Computed values

Task: estimate the r2SCAN meta-GGA result for MnNiRhSn (space group I-4m2).
Answer: site-projected magnetic moment of Mn 3.91 μB, site-projected magnetic moment of Ni 0.55 μB and site-projected magnetic moment of Rh 0.37 μB

Task: estimate the HSE06 hybrid DFT result for ZnCu$_{2}$TeO$_{6}$ (space group C2/c).
Answer: computed energy band gap 3.2 eV